RPBE//rev-vdW-DF2 predicts that the reaction Mo(C6H6)2(g) + 8/3 SiH3Cl(g) → MoSi2(s) + 2 C6H6(g) + 2/3 SiCl4(g) + 4 H2(g) (remark: this method missed its lab check, putting depositions too far uphill) has a ΔE_rxn (electronic) of -3.24 eV, a Gibbs free energy of reaction at 200 °C and 1 bar partial pressure of each gas of -4.85 eV, a Gibbs free energy of reaction at 300 °C and 1 bar partial pressure of each gas of -5.16 eV and a Gibbs free energy of reaction at 400 °C and 1 bar partial pressure of each gas of -5.47 eV.